Simulation summary

monoclinic HfO2 (P21/c), Ba on Hf's site next to interstitial Cu, charge 0, spin 1/2, about C1 symmetry, nucleus: O with 1 Cu at 1.93 Å and 3 Hf at 2.13 to 2.21 Å, 1.93 Å from the atom with the most spin | PBEsol on HSE06 geometries | isotropic ¹⁷O hyperfine coupling a -28.5 MHz | axial ¹⁷O hyperfine coupling b (A∥ = a + 2b) -20.0 MHz | quadrupole coupling eQVzz/h of ¹⁷O -3.51 MHz | net spin on the atom (in its Voronoi cell) 0.119 electrons